Within EV93, RbCsH2Se2 (No. 6) is found to have an average high-frequency dielectric constant of 2.795 and a direction-averaged n(0) of 1.672. Within r2SCAN+D3(BJ)-ATM, Mg5CaP4 (No. 164) (+1.6% biaxial strain in the (0001) plane) is found to have an average high-frequency dielectric constant of 7.461, a direction-averaged n(0) of 2.732 and an optical anisotropy Δn (n_e − n_o) of 0.065. Zn2LiNaK2Se4 (No. 21) (on the lattice of K2NaLiZn2Te4) was studied in DFT (PBEsol) (remark: doubtful), where its average high-frequency dielectric constant equals 5.189 and its direction-averaged n(0) equals 2.278. InCd2NaSe4 (No. 121) was studied in DFT (PBEsol) (remark: doubtful), where its average high-frequency dielectric constant equals 6.631 and its direction-averaged n(0) equals 2.575. Within DFT (r2SCAN), CsK4F5 (C2/m) is found to have an average high-frequency dielectric constant of 2.030 and a direction-averaged n(0) of 1.425. Within r2SCAN+D4, Na2Li2CaP2 (R-3m) (-0.8% uniaxial strain along [1-100]) is found to have an average high-frequency dielectric constant of 6.514 and a direction-averaged n(0) of 2.552. BaHBrCl (Pm) was studied in DFT (r2SCAN), where its average high-frequency dielectric constant equals 2.989 and its direction-averaged n(0) equals 1.729. Within DFT (r2SCAN), Al2Ca3As4 (No. 15) is found to have an average high-frequency dielectric constant of 8.442 and a direction-averaged n(0) of 2.905. Within DFT (PBEsol), V2MgS6 (No. 12) (-3% biaxial strain in the (001) plane) (remark: doubtful) is found to have an average high-frequency dielectric constant of 11.74 and a direction-averaged n(0) of 3.426. Within DFT (PBEsol), AuLaS2 (No. 11) (+1.2% uniaxial strain along [100]) is found to have an average high-frequency dielectric constant of 6.346 and a direction-averaged n(0) of 2.519. Within DFT (r2SCAN), La4Ba2S7O (No. 160) is found to have an average high-frequency dielectric constant of 4.549, a direction-averaged n(0) of 2.133 and an optical anisotropy Δn (n_e − n_o) of 0.023. Within DFT (PBEsol), Ca4AsSeSCl (No. 119) (+1% uniaxial strain along [100], other dimensions held) (remark: doubtful) is found to have an average high-frequency dielectric constant of 6.141 and a direction-averaged n(0) of 2.478. Cs3HF2 (No. 164) was studied in DFT (r2SCAN), where its average high-frequency dielectric constant equals 2.464, its direction-averaged n(0) equals 1.570 and its optical anisotropy Δn (n_e − n_o) equals -0.001. Within r2SCAN+D4, AgZn2AlS3O (Cm) is found to have an average high-frequency dielectric constant of 5.310 and a direction-averaged n(0) of 2.304. Within DFT (PBEsol), AlBeSiP3 (No. 9) is found to have an average high-frequency dielectric constant of 9.531 and a direction-averaged n(0) of 3.087. Sc3K3TeSe5 (No. 8) was studied in DFT (r2SCAN), where its average high-frequency dielectric constant equals 5.999 and its direction-averaged n(0) equals 2.449. Within DFT (r2SCAN), CaSr2S3 (No. 164) is found to have an average high-frequency dielectric constant of 4.383, a direction-averaged n(0) of 2.094 and an optical anisotropy Δn (n_e − n_o) of 0.002. Pb2MgSSe2 (No. 36) was studied in DFT (r2SCAN), where its average high-frequency dielectric constant equals 10.10 and its direction-averaged n(0) equals 3.178. Within DFT (PBEsol), Sc2CuAgSe4 (Cm) (at 1.5 GPa) (remark: doubtful) is found to have an average high-frequency dielectric constant of 12.12 and a direction-averaged n(0) of 3.482. Within DFT (r2SCAN), InTlYCsI6 (No. 146) is found to have an average high-frequency dielectric constant of 3.927 and a direction-averaged n(0) of 1.982. Within r2SCAN+D3(BJ), Zn4Mg3O7 (No. 160) is found to have an average high-frequency dielectric constant of 3.614 and a direction-averaged n(0) of 1.901. Rb2Ca2SbBi (No. 99) (+3% uniaxial strain along [100]) was studied in DFT (PBEsol) (remark: doubtful), where its average high-frequency dielectric constant equals 6.683 and its direction-averaged n(0) equals 2.585. Within DFT (PBEsol), MgCdZnSeS2 (C2) is found to have an average high-frequency dielectric constant of 5.785 and a direction-averaged n(0) of 2.405. Within r2SCAN+D3(BJ), Ba2K2AsP (No. 115) is found to have an average high-frequency dielectric constant of 5.515 and a direction-averaged n(0) of 2.348.